Calculated properties

formula, symmetry, case, functional, RPBE reaction energy for formation from the competing phases [meV per atom]
Zr₂TiVN₄, "R3̄m, #166", compare: mixture, RPBE against the same mixture relaxed again, 90